Computed values

HSE06 + SOC gives the CdTe0.8125Se0.1875–CdTe heterointerface, strained to CdTe (001) a conduction band offset ΔE_c (positive if lower in CdTe0.8125Se0.1875) of 0.191 eV, a valence band offset ΔE_v (positive if lower in CdTe) of -0.053 eV, a calculated bandgap of CdTe0.8125Se0.1875 of 1.128 eV and a calculated bandgap of CdTe of 1.266 eV.

r²SCAN predicts that crystalline HfNb on amorphous HfO2 with 7 O/nm² between them (remark: a learned potential made the glass) has a work function of the separated electrode of 4.158 eV and an unrelaxed interfacial separation energy per unit area of 3.130 J/m2.

r2SCAN+rVV10 with HSE06 band edges predicts that 1L-BiOI/1L-GeI2 has a conduction band offset ΔE_c (positive if lower in GeI2) of -1.305 eV.

r²SCAN gives Ir2Si on CdSe(0001) an areal energy density of the interface of 0.95 J/m2.

r2SCAN+rVV10 gives Ba2HfS4(110) with a Mg3Sb2(10-11) overlayer an interfacial work of separation of 0.83 J/m2, a minimum distance across the interface d_min of 2.39 Å and an interfacial dipole of -0.55 eV.

r2SCAN+rVV10 gives BeTe(110) with an AgInS2(110) overlayer an interfacial work of separation of 1.26 J/m2, a closest atomic contact across the interface of 2.04 Å and an interfacial dipole of 0.10 eV.

HSE06 + SOC predicts that the Ge0.0625Si0.9375–Ge0.28125Si0.71875 heterointerface, strained to Si (001) has a conduction band offset ΔE_c (positive if lower in Ge0.0625Si0.9375) of 0.072 eV, a valence band offset ΔE_v (positive if lower in Ge0.28125Si0.71875) of -0.231 eV, a calculated bandgap of Ge0.0625Si0.9375 of 1.073 eV and a calculated bandgap of Ge0.28125Si0.71875 of 0.915 eV.

r2SCAN+rVV10 gives SiGe(110) with a Rb2ZnCl4(001) overlayer an interfacial work of separation of 0.33 J/m2, a minimum distance across the interface d_min of 2.32 Å and an interfacial dipole of -1.35 eV.